DFT results

Task: estimate the HSE06 result for Sc2BiSe (10-10) [R-3m, #166] (film 5.7 angstroms in thickness).
Answer: calculated energy band gap 0.00 eV

Task: estimate the HSE06@PBE result for an isolated sheet of Sn2PtS6 [C2/m, #12] (layer number N = 1).
Answer: calculated energy band gap 2.32 eV